With r²SCAN+U shifted to the HSE06 gap, we obtain for rhombohedral Ti3Sn2V(PO4)6 (R3) a refractive index at long wavelengths of 1.88, an electronic permittivity of 3.55, a refractive index at 589 nm of 1.82, a birefringence at long wavelengths of 0.161, a birefringence at 589 nm of 0.218 and an onset of direct absorption at 1 per μm of 1.65 eV.
With r²SCAN+rVV10 shifted to the HSE06 gap, we obtain for rhombohedral barium gold phosphide Ba2AuP (R3m) a refractive index at long wavelengths of 3.05, an electronic permittivity of 9.32, a refractive index at 589 nm of 3.71, a birefringence at long wavelengths of 0.257, a birefringence at 589 nm of 1.220 and an onset of direct absorption at 1 per μm of 1.33 eV.